Computed values

compound	case	functional	remark	reaction energy for defect passivation using F₂ molecules as source or sink of atoms, Fermi level at the middle of the amorphous InGaZnO₄ band gap (exothermic negative) [eV]	defect passivation energy using HF precursor, 1/2 H₂ released, mid-gap Fermi level of amorphous InGaZnO₄ (negative = energy released) [eV]
defect complex of an oxygen vacancy and an added fluorine atom near the a-SiO₂/a-InGaZnO₄ heterointerface	depth in a-SiO₂ = 5.6 Å, relative to interface 1	HISS	one site in one model; not checked against measurements	-4.24	-1.20
defect complex of an oxygen vacancy and an added fluorine atom near the a-Al₂O₃/a-InGaZnO₄ heterointerface	depth in a-Al₂O₃ = 1.2 Å, relative to interface 1	HISS	one site in one model; includes a wider rearrangement of the stack; a lower structure may be missing; not checked against measurements	-2.65	0.39